Calculated properties

compound  system  functional  remark  (0/-2) charge transition level above the VBM of Si0.5Ge0.5 [eV]  (-1/-2) charge transition level above the VBM of Si0.5Ge0.5 [eV]
O_i near the SiO2/Si0.5Ge0.5(001) interface, Si0.5Ge0.5 strained to Si  3.7 Å into the amorphous SiO2 from interface 2, bonded to 1 O + 1 Si at charge 0, bonded to 2 Si at charge -2  r2SCAN meta-GGA  one site in one model; one charge is only metastable; not converged with the cell's size; its depth differs with its charge; the same calculation in HSE06 missed its lab check  -0.77  -0.71